Calculations on a surface Si atom (bonded to 4 O, and to 2 N of the adsorbate; 1.2 Å below the adsorbate-free surface's top heavy atom) beside intact adsorbed Ta(NMe2)5 on dehydrated a-SiO2 surface carrying free OH groups (1.4 per nm²) alongside strained, exposed Si atoms (areal coverage of 0.69 per square nanometer) with r2SCAN+rVV10 (remark: one small patch, and a learned potential made the glass; the surface is metastable, as it has a lower form; at best metastable, as a reacted form is lower) yield a smallest bond length d(Si–O) of 1.71 Å, a maximum Si–O bond length of 1.97 Å, a length of the shortest silicon–nitrogen bond to the adsorbate of 2.00 Å and a maximum Si–N bond distance to the adsorbate of 2.03 Å. Calculations on a Si atom (bonded to 3 O and C) of intact adsorbed (3-aminopropyl)triethoxysilane on clean (111) surface of copper (areal coverage of 0.67 per square nanometer) with r2SCAN+rVV10 yield a smallest bond length d(Si–O) of 1.63 Å, a maximum Si–O bond length of 1.65 Å, a bond distance R(Si–C) of 1.85 Å and a vertical position with respect to the top non-H surface atom prior to adsorption of 4.1 Å.